We ran DFT-PBEsol on Ta2VC3 (No. 139) (+1.5% biaxial strain in the (001) plane, other dimensions held) and found that its mean density of states in a window of roughly ±0.2 eV centred on E_F is 0.435 states/eV per atom, its strain energy E_s is 12.30 meV per atom and its direction-averaged in-plane stress σ_ip (positive for tension) is 12.12 GPa.
When Ti4VCN4 (No. 71) is calculated with revPBE, the mean density of states in a window of roughly ±0.2 eV centred on E_F is 0.472 states/eV per atom.
We ran DFT-PBEsol on Li2PdIn (No. 216) (on the lattice of Li2PdAl) (remark: doubtful) and found that its mean density of states in a window of roughly ±0.2 eV centred on E_F is 0.332 states/eV per atom and its mean Fermi speed is 9.515 10⁵ m/s.
When CoCuAl2 (No. 123) (at 7.5 GPa) is calculated with LAK, the mean density of states in a window of roughly ±0.2 eV centred on E_F is 0.418 states/eV per atom.
When NiSi (No. 225) is calculated with DFT (r2SCAN), the mean density of states in a window of roughly ±0.2 eV centred on E_F is 0.551 states/eV per atom and the mean Fermi speed is 8.403 10⁵ m/s.
We ran DFT-PBE on SrPbNb2O6 (I-42m) and found that its mean density of states in a window of roughly ±0.2 eV centred on E_F is 0.340 states/eV per atom.
When α-MnTe (-3% biaxial strain in the (0001) plane) is calculated with DFT-PBEsol (remark: doubtful), the mean density of states in a window of roughly ±0.2 eV centred on E_F is 0.170 states/eV per atom.
When Lu3ZrS4 (No. 221) is calculated with DFT (LDA) (remark: doubtful), the mean density of states in a window of roughly ±0.2 eV centred on E_F is 0.581 states/eV per atom.
We ran DFT-PBE on a two-dimensional (2D) nanosheet of TeMoO6 and found that its mean density of states in a window of roughly ±0.2 eV centred on E_F is 0.216 states/eV per atom.
We ran DFT-PBE on Mg6AlSn (No. 187) and found that its mean density of states in a window of roughly ±0.2 eV centred on E_F is 0.377 states/eV per atom.
When alpha-AuO2F6 is calculated with r2SCAN+D3(BJ) (remark: doubtful: the average over energy may be far from the value at the Fermi level itself, and can even change the other way), the mean density of states in a window of roughly ±0.2 eV centred on E_F is 0.705 states/eV per atom.
We ran DFT (LDA) on MgZn (No. 187) (-0.75% biaxial strain in the (0001) plane) and found that its mean density of states in a window of roughly ±0.2 eV centred on E_F is 0.296 states/eV per atom, its mean Fermi speed is 10.87 10⁵ m/s, its strain energy E_s is 0.721 meV per atom and its direction-averaged in-plane stress σ_ip (positive for tension) is -0.664 GPa.
When CoSi (P63/mmc) (started as wurtzite) is calculated with DFT (r2SCAN), the mean density of states in a window of roughly ±0.2 eV centred on E_F is 0.773 states/eV per atom.
When La3CoBr3 (No. 221) is calculated with DFT-PBEsol, the mean density of states in a window of roughly ±0.2 eV centred on E_F is 1.028 states/eV per atom.
We ran BLYP on AlV3O6 (No. 146) (+2.4% uniaxial strain along [0001]) and found that its mean density of states in a window of roughly ±0.2 eV centred on E_F is 0.645 states/eV per atom, its spin polarization P close to the Fermi level is 99.93 % and its highest spin moment of any atom is 1.865 Bohr magnetons.
When AgCu4Al5 (No. 12) (+3.6% uniaxial strain along [010]) is calculated with DFT-PBE, the mean density of states in a window of roughly ±0.2 eV centred on E_F is 0.231 states/eV per atom, the strain energy E_s is 7.975 meV per atom and the uniaxial normal stress (compression negative) is 4.945 GPa.
When SnPtTe4 (No. 10) (+2.4% uniaxial strain along [010], other dimensions held) is calculated with DFT-PBEsol, the mean density of states in a window of roughly ±0.2 eV centred on E_F is 0.385 states/eV per atom, the strain energy E_s is 5.503 meV per atom and the uniaxial normal stress (compression negative) is 2.715 GPa.
We ran DFT-PBEsol on KHg (No. 2) (+3% biaxial strain in the (001) plane, other dimensions held) and found that its mean density of states in a window of roughly ±0.2 eV centred on E_F is 0.469 states/eV per atom, its strain energy E_s is 4.818 meV per atom and its direction-averaged in-plane stress σ_ip (positive for tension) is 0.665 GPa.
We ran DFT-PBEsol on Si5CGe4 (No. 160) (+3% biaxial strain in the (0001) plane, other dimensions held) and found that its mean density of states in a window of roughly ±0.2 eV centred on E_F is 0.076 states/eV per atom, its strain energy E_s is 21.02 meV per atom and its direction-averaged in-plane stress σ_ip (positive for tension) is 5.607 GPa.
When Ni6BC2 (No. 189) is calculated with DFT-PBEsol, the mean density of states in a window of roughly ±0.2 eV centred on E_F is 0.475 states/eV per atom.
When TiCoGe2Si2 (No. 160) is calculated with DFT (r2SCAN), the mean density of states in a window of roughly ±0.2 eV centred on E_F is 0.321 states/eV per atom.
We ran PBE+D3(BJ) on ZnSiN2 (No. 187) (at 12 GPa) and found that its mean density of states in a window of roughly ±0.2 eV centred on E_F is 0.252 states/eV per atom and its mean Fermi speed is 5.416 10⁵ m/s.
When Zn2PH (No. 187) is calculated with DFT (r2SCAN), the mean density of states in a window of roughly ±0.2 eV centred on E_F is 0.032 states/eV per atom.
We ran DFT (LDA) on V4CN3 (No. 156) and found that its mean density of states in a window of roughly ±0.2 eV centred on E_F is 0.763 states/eV per atom.
When Zr6NiZn (No. 200) is calculated with DFT-PBEsol, the mean density of states in a window of roughly ±0.2 eV centred on E_F is 1.283 states/eV per atom.
We ran DFT-PBE on RuCo4 (No. 139) (at 3 GPa) and found that its mean density of states in a window of roughly ±0.2 eV centred on E_F is 1.393 states/eV per atom, its spin polarization P close to the Fermi level is -35.25 % and its highest spin moment of any atom is 1.695 Bohr magnetons.
When δ-TiN is calculated with AM05, the mean density of states in a window of roughly ±0.2 eV centred on E_F is 0.401 states/eV per atom, the mean Fermi speed is 7.358 10⁵ m/s, the G_Hill is 197.4 GPa, the E_VRH is 486.9 GPa, the elastic stiffness coefficient c11 is 646.7 GPa and the elastic stiffness coefficient c12 is 132.4 GPa. In the lab, it shows a shear modulus of 192 GPa (cubic), a Young's modulus of 350 GPa, a C11 of 625 GPa (cubic) and a C12 of 165 GPa (cubic).
When Nb3Sb (Pm-3n) is calculated with DFT-PBE (remark: doubtful), the mean density of states in a window of roughly ±0.2 eV centred on E_F is 0.500 states/eV per atom.
When AgCuIn4 (I422) (+2% uniaxial strain along [001]) is calculated with DFT-PBEsol, the mean density of states in a window of roughly ±0.2 eV centred on E_F is 0.394 states/eV per atom and the uniaxial normal stress (compression negative) is 0.492 GPa.
We ran PBE+D3(BJ) on Zr2Te2SeS (No. 156) and found that its mean density of states in a window of roughly ±0.2 eV centred on E_F is 0.241 states/eV per atom, its orientationally averaged unscreened plasma frequency is 2.119 eV, its free-carrier plasma energy in the ab plane is 2.557 eV, its intraband plasma frequency ω_p (E ∥ c) is 0.629 eV, its direction-averaged resistivity scaling figure of merit (ρ_0λ) is 50.82 10⁻¹⁶ Ω m² and its resistivity–mean free path product in the basal plane is 35.36 10⁻¹⁶ Ω m².
We ran DFT (LDA) on La2AgCuSi2 (No. 187) (-0.8% uniaxial strain along [0001]) and found that its mean density of states in a window of roughly ±0.2 eV centred on E_F is 0.634 states/eV per atom.
We ran PW91 on alpha′-CoFe and found that its mean density of states in a window of roughly ±0.2 eV centred on E_F is 0.755 states/eV per atom, its mean Fermi speed is 3.767 10⁵ m/s, its spin polarization P close to the Fermi level is -59.16 % and its highest spin moment of any atom is 2.741 Bohr magnetons. In experiments on it, the ordered moment is 2.9 μB (for Fe, ordered alloy, neutron diffraction and magnetometer).